the aqueous cleavage of the Si-N bond of Si(NH2)3-NH2 (a cluster model of silicon nitride) by OH⁻, 2 further explicit waters, etchant at 1 mol/L, associative path / ωB97M-V/SMD//B3LYP-D4 (remark: this method missed its lab check) / Gibbs free energy of the reactant complex relative to the separated reactants at 25 °C 26.6 kJ/mol / ΔG at 25 °C from the separated reactants to the first transition state (Si–O bond formation with hydrogen transfer) 71.3 kJ/mol / relative Gibbs energy of intermediate 1 (adduct, 25 °C, separated reactants = 0) 41.2 kJ/mol / Gibbs free energy of the second intermediate (adduct) relative to the separated reactants at 25 °C 26.4 kJ/mol / free energy of the third transition state (Si-N bond breaking) with respect to the isolated reactants at 25 °C 30.8 kJ/mol / relative Gibbs energy of the post-reaction complex (25 °C, separated reactants as zero) -30.4 kJ/mol